Si7Sn (Cm), +0.8% isotropic strain within the (001) plane by HSE06 → longest distance from Sn to its first shell of neighbours 2.589 Å, strain normal to the (001) plane -0.490 %
CSi6Sn (Pm), -0.75% isotropic strain within the (100) plane by r2SCAN → longest distance from Sn to its first shell of neighbours 2.599 Å, strain normal to the (100) plane 0.217 %
SnSi3 (Pmmn) by r2SCAN → longest distance from Sn to its first shell of neighbours 2.606 Å
Ge2SSe3Sn2 (Pm), +2% isotropic strain within the (001) plane by r2SCAN+rVV10 → longest distance from Sn to its first shell of neighbours 2.756 Å, strain normal to the (001) plane -1.212 %
Ca2SSe2Sn (Imm2) by r2SCAN → longest distance from Sn to its first shell of neighbours 3.031 Å
Ca2Ti2SnSiO10 (C2), +0.75% biaxial strain in the (010) plane by HSE06 → longest distance from Sn to its first shell of neighbours 1.924 Å, strain normal to the (010) plane -0.502 %
wurtzite-kesterite AZTS, +1.5% isotropic strain within the (001) plane by HSE06 → longest distance from Sn to its first shell of neighbours 2.422 Å, strain normal to the (001) plane -1.515 %